{"compound": "monoclinic YLuSi2O7", "space_group": "C2, no. 5", "system": "in the YLuGe2O7 lattice", "method": "LMBJ", "remark": "doubtful", "hole mass (harmonic mean over directions) [m_e]": 3.944}
{"compound": "C2H10BN", "space_group": "P21/c", "method": "AK13", "remark": "doubtful", "hole mass (harmonic mean over directions) [m_e]": 4.234}
{"compound": "trigonal Ga7AlS8", "space_group": "P3m1, no. 156", "system": "biaxially strained by +2% in the (0001) plane, cell otherwise fixed", "method": "r2SCAN+D3(BJ)", "hole mass (harmonic mean over directions) [m_e]": 0.658, "energy relative to the unstrained cell [meV/atom]": 8.026, "mean in-plane stress, positive in tension [GPa]": 2.860}
{"compound": "double perovskite LiLa2NbO6", "method": "DFT (PBEsol)", "remark": "doubtful", "hole mass (harmonic mean over directions) [m_e]": 2.325}